HSE06 gives hexagonal AlIrZr [P63/mcm] a total magnetic moment per atom of 0.00 μ_B/atom.
r2SCAN predicts that Pt8Ag [P-31m] has a formation energy per atom of 0.02 eV per atom.
r2SCAN+rVV10 predicts that monoclinic VCsTeO5 [P21/c] has a mean atomic volume of 17.7 A^3/atom.
r2SCAN predicts that a neutral O monovacancy (VO) in rhombohedral Zn3TeO6 (trizinc tellurate) [R-3] has a change in total cell magnetization due to one vacancy of 0.00 Bohr magnetons.
r2SCAN gives Y3PdSn3 [C2/m] a total magnetic moment per atom of 0.00 μ_B/atom.
r2SCAN gives SnGeO4 [Cmmm] a theoretical band-gap energy of 1.83 eV.
PBEsol ΔSCF gives orthorhombic Sr2Si5N8 [Pmn21] a Stokes shift of the Ce³⁺ emission of 0.35 eV.
r2SCAN+rVV10 predicts that the (10-11) surface of MgAuTe2 [P-3m1] (remark: perhaps lowered by a distortion) has an E_surf of 0.22 J/m².
r2SCAN predicts that the (312) surface plane of tetragonal LiCaCdBF8 [I-4m2] has an E_surf of 0.51 J/m².
PBEsol gives orthorhombic ReTa3 [Immm] a total magnetic moment per atom of 0.00 μ_B/atom.
r2SCAN predicts that tetragonal BiAlTa6 [P4/mmm] has a theoretical band-gap energy of 0.00 eV.
r2SCAN+U gives rhombohedral CuLaO3 a density of 7.21 g/cm³ and a formation energy with respect to competing phases of 14 meV atom⁻¹.
r2SCAN predicts that orthorhombic Al3NbO12P2 [C2221] has a theoretical band-gap energy of 5.58 eV.
r2SCAN gives Mg3CuAu9Zn7 [Pmmm] a total magnetic moment per atom of 0.00 μ_B/atom.
PBE0 predicts that trigonal Mg21Ca11Li2Ge2O36 [P3m1] has a total magnetic moment per atom of 0.00 μ_B/atom.
r2SCAN gives the (10-10) surface plane of trigonal Zn3BeMg2P4 [P-3m1] an E_surf of 0.72 J/m².
r2SCAN predicts that BaLaZr2AsO5 [P4/nmm] has a mean atomic volume of 17.1 A^3/atom.
r2SCAN gives monoclinic Sn5Ni4CoZrHf2Sc2 [C2] a mean atomic volume of 19.1 A^3/atom.
HSE06 gives monoclinic Zn23Sr11Tl2O36 [Pm] a formation energy per atom of -1.80 eV per atom.
r2SCAN gives rock salt tantalum monocarbide [Fm-3m] (face: (1 1 1)) an area fraction of {111} facets in the Wulff shape of 0.0 %.
DD-RSH-CAM with spin-orbit coupling predicts that PbB4O7 [Pmn21] has a theoretical DD-RSH-CAM direct–fundamental gap difference Eg,dir − Eg of 0.64 eV.
r2SCAN predicts that cubic Hg4B6O13 [I-43m] has a total magnetic moment per atom of 0.00 μ_B/atom.
r2SCAN+rVV10 predicts that tetragonal CdMgS2 [P4/mmm] has a compression modulus of 84 GPa.
HSE06 gives monoclinic TaBiCaSrO6 [P21] a theoretical direct band gap of 3.92 eV and a theoretical band gap in the presence of spin-orbit coupling of 3.31 eV.
r2SCAN gives orthorhombic Sn3Pt2CoTe3 [Pca21] a density of 9.67 g/cm³, a formation energy with respect to competing phases of 53 meV atom⁻¹, a cohesive energy (E_coh) of 4.02 eV per atom and a DOS(EF) of 0.27 per eV per atom.
HSE06 predicts that Y2Zr2O7 [Fd-3m] has a theoretical band-gap energy of 4.41 eV.
HSE06+D3 gives tetragonal Cu2AgSbS4 [I-4] a mean atomic volume of 20.1 A^3/atom.
r2SCAN predicts that rhombohedral Sc2MgTe4 [R-3m] has an electronic contribution to the dielectric constant from r2SCAN of 9.42.
r2SCAN gives Mg2SeS [I-42d] a mean atomic volume of 24.3 A^3/atom.
r2SCAN gives hexagonal Al2Te3O9 [P63/m] a compression modulus of 50 GPa.
r2SCAN gives orthorhombic MgAgPS4 [Pna21] a density of 3.15 g/cm³, a formation energy with respect to competing phases of 31 meV atom⁻¹ and a cohesive energy (E_coh) of 3.49 eV per atom.
r2SCAN predicts that tetragonal Ru2HfY [P4/mmm] has a Wulff-averaged surface energy of 2.14 J/m², a surface area fraction of the dominant form on the equilibrium crystal shape of 18 %, a degree of flatness of the equilibrium particle shape of 1.02, an elongation ratio of the Wulff shape of 1, a sphericity of the Wulff shape of 0.97 and an energy of formation of a 5 nm nanocrystal of -0.301 eV per atom.